Compound & Space group & Case & Method & Remark & Result \\
\hline
ScAgGa & P6̄m2 & +0.75% uniaxial strain along [1-100] & r2SCAN & - & calculated E_g 0.0 eV \\
MgAu₂SiTe₄ & I4̄2m & - & OFR2 & - & formation energy from the elements -0.2 eV/atom \\
InGa₄P₂As₃ & R3m & - & PBEsol+D3(BJ) & doubtful: it includes the strain energy of another functional's geometry & formation energy from the elements -0.2 eV/atom \\
Sr₂AuP & Fm3̄m & - & PBEsol & doubtful & static dielectric constant 43 \\
YTlSe₂ & P6₃/mmc & -2% biaxial strain in the (0001) plane & HSE06 & - & calculated smallest direct gap 3.092 eV \\
SrV2O6 & C2/m & at 4 GPa & r2SCAN & - & static dielectric constant 22 \\
CaZn₂P & Cm & - & r2SCAN & doubtful; without LO-TO splitting & highest-frequency Γ mode without LO–TO splitting 301 cm^-1 \\
V₂W₂CN & I4̄m2 & on the lattice of Ti2W2CN & r2SCAN & - & average nearest-neighbor distance 2.059 Å; average distance from the V site to its 3 nearest neighbors 2.104 Å \\